Simulation summary

hybrid DFT (HSE06) predicts that SnHgS2 (space group P-1) has a density of states within about 0.2 eV of the Fermi energy of 0.262 states/eV per atom.
rev-vdW-DF2 gives Lu₂S₂Te (space group Immm) a lowest Γ-point phonon frequency excluding acoustic modes (imaginary reported as negative) of -84.04 1/cm.